Computed values

[r²SCAN on HSE06 geometries] c-boron nitride, S–vacancy complex (S(N)–V(N)), charge +1, spin 1/2, about Cs symmetry, nucleus: B with 4 N at 1.55 to 1.57 Å, 2.45 Å from the atom with the most spin, mean of 2 alike (remark: a lower, rearranged state exists): ¹¹B quadrupolar coupling constant CQ = 0.27 MHz, net spin within the atom's Voronoi cell = 0.009 electrons